Calculations on Fe3CoNi2 [P4/mmm] with DFT (PBEsol) yield an elastic stiffness c13 of 166.5 GPa, an elastic stiffness c33 of 297.4 GPa, an elastic stiffness c44 of 132.3 GPa, a largest local magnetic moment (spin contribution) of 2.624 Bohr magnetons, a Poisson's ratio (Voigt–Reuss–Hill average) of 0.304 and a longitudinal wave speed c_L in a polycrystal of 5.926 km/s. With RS-DDH, we obtain for ThOHI [R-3m] a calculated minimum direct band gap of 4.650 eV.